formula & symmetry & theory & result \\
\hline
rhombohedral Ba$_3$UZrS$_6$ & R$\bar{3}$c & HSE06 & computed E$_g$ (direct) 0.80 eV \\
Hf2Zr3TiN6 & C2/m & r2SCAN & reflectance at 450 nm 63 %; reflectance at 550 nm 84 %; reflectance at 633 nm 89 %; reflectance at 650 nm 90 % \\